Crystal & Space group & System & experiment & Functional & Remark & Enthalpy of formation [eV atom⁻¹] \\
\hline
NbMoSe3S & P3m1 & - & - & GGA-PBEsol & doubtful: it includes the strain energy of another functional's geometry & -0.80 \\
Bi$_{2}$Sb$_{2}$S$_{3}$Te$_{3}$ & Cm & - & - & DFT-LDA & doubtful: it includes the strain energy of another functional's geometry & -0.19 \\
Ni$_{2}$RuIrZr$_{2}$Si$_{4}$ & C222 & - & - & PET-OMat-S (machine-learned potential) & - & -0.81 \\
NiAs & F-43m & - & NiAs (hexagonal, P63/mmc): formation enthalpy -72 kJ/mol (298 K) & GGA-PBEsol & doubtful: it includes the strain energy of another functional's geometry & 0.09 \\
InPS$_{2}$Te$_{2}$ & C2 & - & - & PET-OMAD-S+D3(BJ) (machine-learned potential) & doubtful: it relaxed to a cell whose proportions differ from the given one's by over 8% & -0.13 \\
Ba2LaFeO6 & Fm-3m & - & - & GGA-PBE & - & -2.40 \\
Al$_{5}$As$_{3}$Sb$_{2}$ & R3m & - & - & MACE-MPA-0+D3(BJ) (machine-learned potential) & - & -0.26 \\
VWS₄ & P6̄m2, hexagonal & - & - & DFT-LDA & doubtful: it includes the strain energy of another functional's geometry & -1.22 \\
Al$_{2}$Pb & Immm & - & - & PET-MAD-S 1.6 (machine-learned potential) & - & 0.26 \\
PbInS$_{2}$ & P4/mmm & - & - & AM05 & - & -0.40 \\
SnSi$_{3}$O$_{8}$ & P3m1 & - & - & WC & doubtful: it includes the strain energy of another functional's geometry & -2.34 \\
EuIr2In9 & P6/mmm & - & - & PBE+U & - & -0.22 \\
NaSH & Pbcm & - & NaSH (R-3m): formation enthalpy -56.76 kcal/mol & DFT-LDA & - & -0.87 \\
RuBiO$_{3}$ & R3c & - & - & WC & doubtful: it includes the strain energy of another functional's geometry & -1.06 \\
W3Ni2 & I4/mmm & - & - & r2SCAN meta-GGA & doubtful: it includes the strain energy of another functional's geometry & 0.05 \\
CSi3 & P3m1 & - & - & GGA-PBEsol & - & 0.28 \\
ReWO$_{6}$ & P4/mmm & - & - & GGA-PBEsol & doubtful: it includes the strain energy of another functional's geometry & -1.95 \\
SnPbCO & P3m1 & - & - & rev-vdW-DF2 & - & 0.01 \\
CdSn3O4 & - & sheet & - & SevenNet-0 (machine-learned potential) & - & -1.19 \\
Zn$_{2}$AsI & P3m1 & - & - & PET-OMat-S (machine-learned potential) & - & -0.20 \\
ReWSe$_{4}$ & P-6m2 & - & - & PBE+D3(BJ) & - & -0.31 \\
Ga$_{2}$S$_{2}$Te & I4$_{1}$md & - & - & SevenNet-l3i5 (machine-learned potential) & - & -0.57 \\
Fe3CoNi2 & P3m1 & - & - & GGA-PBEsol & - & 0.06 \\
ZnCd$_{3}$S$_{4}$ & Pm & - & - & PET-MAD-S 1.6 (machine-learned potential) & - & -0.87 \\
Na$_{3}$SbSe$_{3}$ & P2$_{1}$3 & - & - & GGA-PBE & - & -0.84 \\
NaLiAl2Se4 & C2221 & - & - & GGA-PBEsol & - & -0.99 \\
Sn$_{6}$SSe$_{5}$ & C2/m & - & - & revPBE & doubtful: it includes the strain energy of another functional's geometry & -0.37 \\
TiNbSr$_{2}$O$_{6}$ & P4/mmm & - & - & GGA-PBEsol & doubtful: it includes the strain energy of another functional's geometry & -3.11 \\
NbWS$_{2}$Se$_{2}$ & P3m1 & - & - & rev-vdW-DF2 & - & -0.89 \\
AsSbSTe2 & R3m & - & - & DFT-LDA & - & -0.15 \\
Co$_{2}$HfTiSi$_{2}$ & P2$_{1}$/m & - & - & PET-OMat-S (machine-learned potential) & - & -0.83 \\
Ho$_2$NiB$_6$P$_4$ & Pbam, orthorhombic & - & - & GGA-PBE & - & -0.06 \\